DFT results

Task: estimate the LC-ωPBE result for a Ga dangling bond (backed by two As and one O) near the interface of Al2O3 on cation-terminated In0.5Ga0.5As(001) (0.5 Å into the In0.5Ga0.5As from interface 1, the upper cation-terminated (001) face of In0.5Ga0.5As against Al2O3, total charge 0, reaction: among the atoms of Ga• + NH3, a step that breaks N-H and forms Ga-H and Al-O) (remark: one path at one site in one model; a more direct path may be much lower; an end point may not be fully relaxed; not checked against measurements).
Answer: transition-state energy, E_TS, with the bare neutral dangling bond and NH3 in the gas phase as the energy zero 1.40 eV